rock-salt BiEr
functional: r2SCAN+rVV10
remark: metallic, and in good metals electrons carry most of the heat
K/μ: 1.58
longitudinal acoustic velocity: 3.35 km/s
v_t: 1.96 km/s
Debye velocity: 2.18 km/s
T_D: 208 K
minimum lattice thermal conductivity κ_min: 0.42 W/(m·K)